Simulation summary

We ran r²SCAN on a (001)-oriented film of vanadium carbide (~8 Å thick) and found that its density of states within about 0.2 eV of the Fermi level is 0.584 states/eV per atom.
When orthorhombic CoSiTi (010) (space group Pnma, orthorhombic) (3.7 Å thick film) is calculated with PBE, the density of states within about 0.2 eV of the Fermi level is 0.886 states/eV per atom.
We ran r²SCAN on a (110)-oriented film of AlIr (~11 Å thick) and found that its density of states within about 0.2 eV of the Fermi level is 0.301 states/eV per atom.
We ran rev-vdW-DF2 on the (100) surface of MnP-type PtGe (space group Pnma) (11.5 Å film) (remark: doubtful) and found that its density of states within about 0.2 eV of the Fermi level is 0.318 states/eV per atom.